First-principles data

r2SCAN+D4 gives orthorhombic Ag₂Au (Cmcm) a formation energy per atom of -0.04 eV/atom. HSE gives orthorhombic Gd₃ZrO₅N (Cmc2₁) an atomic volume of 14.5 Å³ per atom. r²SCAN gives the orthorhombic Sc₂CoGa(001) surface (Amm2) a γ_surf of 1.12 J/m2. r2SCAN+U gives RbK6Mo3O13 (P-1) (remark: the magnetic order is undecided) a total magnetic moment per atom of 0.04 μ_B/atom.